DFT results

DD-PBE0 on HSE06 geometries gives a germanium substitutional on gallium next to a nitrogen substitutional on oxygen (Ge_Ga–N_O) in β-Ga2O3 (charge +1, spin 1/2, on the Ga site with 4 O at a mean 1.84 Å and the O site with 3 Ga at a mean 1.87 Å, about C1 symmetry, nucleus: O with 3 Ga at 1.84 to 1.94 Å, 2.93 Å from the atom with the most spin) an a_iso(¹⁷O) of -4.62 MHz, an axial component of the ¹⁷O hyperfine tensor, (A∥ − A_iso)/2 of -4.81 MHz, an oxygen-17 quadrupole coupling constant (QCC) of 6.16 MHz and a Voronoi spin population of the atom of 0.026 electrons.